Calculated properties

Within r2SCAN meta-GGA, Hf$_6$MnZn$_5$ (Immm, No. 71) is found to have a states at the Fermi level of 0.39 per eV per atom. Within r2SCAN meta-GGA, La$_2$MgPt$_4$Sn$_3$ (P-4m2, No. 115) is found to have a states at the Fermi level of 0.48 per eV per atom. Within r2SCAN meta-GGA, GeHf$_2$Nb (P4/mmm, No. 123) is found to have a states at the Fermi level of 0.74 per eV per atom. Within r2SCAN meta-GGA, InNb$_4$Ti (Cmmm, No. 65) is found to have a states at the Fermi level of 0.74 per eV per atom. P$_2$Se$_6$Sn$_3$ (P-3, No. 147) was studied in r²SCAN+rVV10, where its states at the Fermi level equals 0.011 per eV per atom. In$_4$La$_5$Sr (P4/mmm, No. 123) was studied in r2SCAN meta-GGA, where its states at the Fermi level equals 0.48 per eV per atom. γ1-Cr5Al8 (I-43m) was studied in r2SCAN meta-GGA, where its states at the Fermi level equals 0.34 per eV per atom. Within r2SCAN meta-GGA, NbRuTa$_3$ (C2/m, No. 12) is found to have a states at the Fermi level of 0.52 per eV per atom. CaAgGa (P-6m2) was studied in r2SCAN meta-GGA, where its states at the Fermi level equals 0.46 per eV per atom. Within r2SCAN meta-GGA, SrMnCuAs2 (I-4m2) is found to have a states at the Fermi level of 0.22 per eV per atom. Within r2SCAN meta-GGA, AgBa$_5$Mg$_4$ (P4/mmm, No. 123) is found to have a states at the Fermi level of 0.90 per eV per atom. Within r2SCAN meta-GGA, Ga$_6$NiPt (C2/m, No. 12) is found to have a states at the Fermi level of 0.35 per eV per atom.